DFT results

Compound & Symmetry & Case & Functional & Remark & Result \\
\hline
LiS2Y & I-42d & - & r2SCAN & - & ε_s 7 \\
CuGeInO4 & I-4 & - & HSE06 & doubtful & theoretical bandgap energy 0.9 eV \\
Cd3HgPt4 & I4/mmm & - & HSE12 & - & average DOS within approximately ±0.2 eV of the Fermi level 0.175 states/eV per atom \\
Cu2LiS2Se2V & P2 & - & HLE16 & doubtful & direction-averaged optical dielectric constant 4.570; long-wavelength index of refraction (isotropic average) 2.138 \\
Ti4AlO2S & P-6m2 & - & r2SCAN-L & - & average DOS within approximately ±0.2 eV of the Fermi level 0.627 states/eV per atom \\
CsLiS2 & Imm2 & - & r2SCAN & doubtful: it relaxed to a cell whose proportions differ from the given one's by over 8% & formation energy from the elements -1.0 eV per atom \\
AlLu & Pm-3m & -1.6% uniaxial strain along [001] & r2SCAN & - & mass per unit volume 7.896 g cm⁻³; mean distance to the closest neighbouring atom 3.022 Å; minimum first-shell distance around Al 3.022 Å; maximum first-shell Al–neighbour separation r_max 3.022 Å \\
CuGaPt2 & Fm-3m & - & HSE06 & - & theoretical bandgap energy 0.0 eV \\